Computed values

When Ta2Nb2CN (P-3m1) is calculated with r2SCAN, the mean atomic volume is 13.7 Å³/atom. When trigonal CsNaSeF6 (P312, #149) ((0001) biaxial strain, ε = +1%) is calculated with DD-r²SCANH, the calculated band gap is 8.59 eV.